r²SCAN gives Pd4AuS [C2/c] a bare plasma frequency ωpl of 3.60 eV, a Fermi velocity vF (rms) of 3.91 ×10⁵ m/s, a ρλ of 15.7 ×10⁻¹⁶ Ω m², a minimum plasma frequency of 3.48 eV, a highest plasma frequency ωp in any direction of 3.79 eV and an electrical resistivity times electron mean free path (ρ·λ) for transport along the best axis of 14.2 ×10⁻¹⁶ Ω m².

r²SCAN gives Y2RuRhGa [Imm2] a bare plasma frequency ωpl of 3.76 eV, a Fermi velocity vF (rms) of 4.60 ×10⁵ m/s, a ρλ of 16.9 ×10⁻¹⁶ Ω m², a minimum plasma frequency of 3.11 eV, a highest plasma frequency ωp in any direction of 4.76 eV and an electrical resistivity times electron mean free path (ρ·λ) for transport along the best axis of 10.9 ×10⁻¹⁶ Ω m².

r²SCAN gives SrMgRhZn [R3m] a bare plasma frequency ωpl of 3.87 eV, a Fermi velocity vF (rms) of 5.73 ×10⁵ m/s, a ρλ of 20.8 ×10⁻¹⁶ Ω m², a minimum plasma frequency of 2.60 eV, a highest plasma frequency ωp in any direction of 4.37 eV and an electrical resistivity times electron mean free path (ρ·λ) for transport along the best axis of 17.7 ×10⁻¹⁶ Ω m².

r²SCAN predicts that Y2Pd3PtAl2 [P3m1] has a bare plasma frequency ωpl of 4.81 eV, a Fermi velocity vF (rms) of 5.49 ×10⁵ m/s, a ρλ of 13.0 ×10⁻¹⁶ Ω m², a minimum plasma frequency of 3.73 eV, a highest plasma frequency ωp in any direction of 5.26 eV and an electrical resistivity times electron mean free path (ρ·λ) for transport along the best axis of 11.2 ×10⁻¹⁶ Ω m².

r2SCAN+rVV10 gives La6CuSe5 [C2/m] a bare plasma frequency ωpl of 2.08 eV, a Fermi velocity vF (rms) of 2.88 ×10⁵ m/s, a ρλ of 35.9 ×10⁻¹⁶ Ω m², a minimum plasma frequency of 1.91 eV, a highest plasma frequency ωp in any direction of 2.24 eV and an electrical resistivity times electron mean free path (ρ·λ) for transport along the best axis of 31.0 ×10⁻¹⁶ Ω m².

r²SCAN predicts that LaPdAuSn2 [P21/m] has a bare plasma frequency ωpl of 4.16 eV, a Fermi velocity vF (rms) of 5.95 ×10⁵ m/s, a ρλ of 17.7 ×10⁻¹⁶ Ω m², a minimum plasma frequency of 3.54 eV, a highest plasma frequency ωp in any direction of 4.58 eV and an electrical resistivity times electron mean free path (ρ·λ) for transport along the best axis of 14.7 ×10⁻¹⁶ Ω m².

r²SCAN gives Ca4Au3Sn [Pmm2] a bare plasma frequency ωpl of 3.56 eV, a Fermi velocity vF (rms) of 5.20 ×10⁵ m/s, a ρλ of 22.0 ×10⁻¹⁶ Ω m², a minimum plasma frequency of 2.47 eV, a highest plasma frequency ωp in any direction of 4.52 eV and an electrical resistivity times electron mean free path (ρ·λ) for transport along the best axis of 14.3 ×10⁻¹⁶ Ω m².

r²SCAN predicts that SmCuSn [P63mc] has a bare plasma frequency ωpl of 1.82 eV, a Fermi velocity vF (rms) of 4.75 ×10⁵ m/s, a ρλ of 82.2 ×10⁻¹⁶ Ω m², a minimum plasma frequency of 1.18 eV, a highest plasma frequency ωp in any direction of 2.07 eV and an electrical resistivity times electron mean free path (ρ·λ) for transport along the best axis of 66.9 ×10⁻¹⁶ Ω m².

r2SCAN+U gives Eu2MgNpO6 [C2/m] a bare plasma frequency ωpl of 0.46 eV, a Fermi velocity vF (rms) of 0.28 ×10⁵ m/s, a ρλ of 70.9 ×10⁻¹⁶ Ω m², a minimum plasma frequency of 0.38 eV, a highest plasma frequency ωp in any direction of 0.55 eV and an electrical resistivity times electron mean free path (ρ·λ) for transport along the best axis of 53.8 ×10⁻¹⁶ Ω m².

r²SCAN predicts that Ba2AuIn7 [P-4m2] has a bare plasma frequency ωpl of 4.19 eV, a Fermi velocity vF (rms) of 7.21 ×10⁵ m/s, a ρλ of 21.2 ×10⁻¹⁶ Ω m², a minimum plasma frequency of 2.91 eV, a highest plasma frequency ωp in any direction of 4.70 eV and an electrical resistivity times electron mean free path (ρ·λ) for transport along the best axis of 16.9 ×10⁻¹⁶ Ω m².

r2SCAN+rVV10 gives La3PSe2 [C2/m] a bare plasma frequency ωpl of 3.90 eV, a Fermi velocity vF (rms) of 6.12 ×10⁵ m/s, a ρλ of 20.7 ×10⁻¹⁶ Ω m², a minimum plasma frequency of 3.64 eV, a highest plasma frequency ωp in any direction of 4.04 eV and an electrical resistivity times electron mean free path (ρ·λ) for transport along the best axis of 19.1 ×10⁻¹⁶ Ω m².

r²SCAN predicts that LaYAu2Si2 [P-3m1] has a bare plasma frequency ωpl of 2.86 eV, a Fermi velocity vF (rms) of 4.43 ×10⁵ m/s, a ρλ of 30.1 ×10⁻¹⁶ Ω m², a minimum plasma frequency of 1.69 eV, a highest plasma frequency ωp in any direction of 3.29 eV and an electrical resistivity times electron mean free path (ρ·λ) for transport along the best axis of 24.1 ×10⁻¹⁶ Ω m².